First-principles data

[HSE06+D3] C12H7NO3 (space group P-1), at 2 GPa: theoretical bandgap = 2.8 eV
[BEEF-vdW] SnAuRhSc (space group I-4m2) (remark: doubtful: it relaxed to a cell whose proportions differ from the given one's by over 8%): theoretical bandgap = 0.0 eV
[HSE] CdSrK2Sb2 (space group P-4m2): theoretical bandgap = 1.2 eV
[HSE06+D3(BJ)] Sn3NbS3Se5 (space group P3m1), at 1 GPa: theoretical bandgap = 0.0 eV